compound; symmetry; case; functional; result
CaSi2O5; P-1; In substituting for Si (site 5 of 5), 1 in 8; DD-r2SCANH; "computed energy of the lowest unoccupied state relative to the highest occupied state 4.628 eV; M_tot per cell 1 Bohr magnetons; largest local spin magnetic moment μ_spin 0.650 Bohr magnetons"
Ti3Nb13; Amm2; Hf substituting for Nb (site 2 of 7), 7.69% Hf; DFT (r2SCAN); "unit-cell parameter a 6.624 Å; b-axis lattice constant 9.302 Å; length of lattice vector c 9.393 Å; average distance from the impurity site to the 8 nearest atoms 2.925 Å; ΔV_atom/V_atom 1.427 %"
YSc2GaN4; R3m; -; r2SCAN+D3(BJ); "computed width of the largest electronic gap close to E_F 0.672 eV; computed energy of the lowest unoccupied state relative to the highest occupied state 0.672 eV"
DyMoB4; Pbam; -; hybrid DFT (HSE06); largest local spin magnetic moment μ_spin 5.011 Bohr magnetons
Pb2MgSSe2; P3m1; neutral magnesium vacancy defect, 24-atom supercell, referenced to the pure elements; DFT (r2SCAN); formation energy 3.78 eV
GaZn3Ba; I4mm; (100)-oriented surface, 9.0 Å thick film; r2SCAN+D3(BJ)-ATM+SOC; E_vac − E_F 3.42 eV
VBiZn2O6; P-1; oxygen-site arsenic (site 1 of 6), substituted fraction x = 1/24; DFT (PBEsol); energy of substitution 5.99 eV
CoFeCaC2; I-4m2; carbon-site boron, 25% B-doped; MS1; DOS within ~0.4 eV of E_F 0.355 states/eV per atom